When a surface O atom (bonded to Si, and to Si of the adsorbate; 0.3 Å below the adsorbate-free surface's top heavy atom) beside the adsorbed product of the step O-SiMe(OMe)2* + O3 → O-Si(OMe)2(OOOMe)* (earlier: SiMe(OMe)3 binds at O-H and loses OMe as MeOH) on (101)-oriented α-cristobalite SiO2 with a single-silanol surface concentration of 4.9 × 10¹⁴ cm⁻² (coverage = 0.61/nm2) is calculated with r²SCAN+rVV10 (remark: the product may have lower forms), the bond length d(O-Si) is 1.62 Å and the O–Si bond length to the adsorbate is 1.60 Å. When a surface Si atom (bonded to 3 N, and to O of the adsorbate; 1.3 Å below the adsorbate-free surface's top heavy atom) beside adsorbed atomic O on (10-10) face of beta-Si3N4 bearing 4.5 NH2 and 4.5 NH species per square nanometre (coverage = 0.76/nm2) is calculated with r²SCAN on r²SCAN+rVV10 geometries (remark: at best metastable, as a reacted form is lower; a bond of the surface opens), the Q_Bader of Si (ground state) is 3.10 e and the Bader charge of Si with the core hole (hole charge included) is 3.12 e.